First-principles data

formula, symmetry, case, theory, remark, result
single Co interstitial in borosilicate glass containing four B per 15 Si atoms, -, Fermi level at mid-gap, DD-PBE0 on r2SCAN geometries, not checked against measurements; the glass is a bond-switching model, energetically favored charge state 1 e
TiCpCl3 adsorbed on Al-terminated Al3Ti(110), -, -, detailed balance with unit sticking on optB88-vdW//rev-vdW-DF2, the same calculation in rev-vdW-DF2 missed its lab check on binding energies, log10 k_des(200 °C) in s⁻¹ 6.1; log10 k_des(300 °C) in s⁻¹ 7.9; log10 k_des(400 °C) in s⁻¹ 9.1
reaction Ru(dmpd)2* + H* → Ru(dmpd)* + Hdmpd* on Ru(10-11), -, "Hdmpd: 2,4-dimethyl-1,3-pentadiene, dmpd: 2,4-dimethylpentadienyl", harmonic transition-state theory on rev-vdW-DF2, "this method missed its lab check on barriers; the path may rise further; only an estimate, as no saddle converged", "log10 k_fwd (s⁻¹ per site, unit coverages) at 200 °C -1.9; log10 k_fwd (s⁻¹ per site, unit coverages) at 300 °C 0.7; log10 k_fwd (s⁻¹ per site, unit coverages) at 400 °C 2.5; common logarithm of the rate constant of the back reaction in s⁻¹ per site, at 300 °C and unit coverages -31.8"
NbN, Fm-3m, "in shear on (110) along [1-10], other stresses relaxed", r²SCAN, "in r2SCAN the structure is unstable, or nearly so, even before it's strained", modulus of rigidity at low strain 278 GPa
manganese–thallium neutral-atom pair in isolation, -, lowest electronic state found, scalar-relativistic r2SCAN, -, highest occupied molecular orbital (HOMO) energy at r = 0.3 Å -2.63 eV; highest occupied molecular orbital (HOMO) energy at r = 0.35 Å -3.91 eV; highest occupied molecular orbital (HOMO) energy at r = 0.4 Å -4.62 eV; highest occupied molecular orbital (HOMO) energy at r = 0.45 Å -4.84 eV; highest occupied molecular orbital (HOMO) energy at r = 0.5 Å -5.09 eV; highest occupied molecular orbital (HOMO) energy at r = 0.6 Å -5.22 eV
wurtzite GaN, "P6_3mc, hexagonal", "K_Ga, net spin 2 μB at charge 0 and 1 μB at charge -1", HISS, the spin is unsure; such values missed their lab check, "relaxation energy in charge state 0, from the equilibrium geometry of charge state -1 0.74 eV; S (q = 0, from the q = -1 geometry) 20; 1D effective phonon energy ħΩ, charge 0, 0/-1 CCD 32 meV; relaxation energy in charge state -1, from the equilibrium geometry of charge state 0 0.77 eV; S (q = -1, from the q = 0 geometry) 20; 1D effective phonon energy ħΩ, charge -1, 0/-1 CCD 35 meV"
subsurface oxygen occupying an interstitial position in Al-terminated theta-CuAl2(001), -, "1.4 O atoms/nm², most stable site up to 2.15 Å deep", rev-vdW-DF2, -, "lowest of three vibrational eigenfrequencies with only the O atom free to move 307 cm⁻¹; O vib. freq. (fixed host, 2nd highest of 3 modes) 414 cm⁻¹; largest of the three oxygen vibration frequencies in the rigid-lattice approximation 595 cm⁻¹"
"Si(100)-(2×1):H,OH with one of each on every dimer and all OH along the same edge of the row", -, "F atom (bonded to Si of the surface; one of 3 alike) of reacted ClF3 (split into Cl (on Si) and 3 × F (on Si)), coverage 0.85 per nm²", r2SCAN ΔSCF on r2SCAN+rVV10 geometries, not checked against measurements; other products may be lower, "F 1s BE shift (ref. average of the inequivalent Cl-bonded F atoms in ClF3 gas) -3.51 eV; initial-state part of the F 1s shift (relative to F bonded to Cl in gaseous ClF3, the mean over its unlike such atoms) -1.81 eV; final-state (screening) part of the F 1s shift (relative to F bonded to Cl in gaseous ClF3, the mean over its unlike such atoms) -1.70 eV"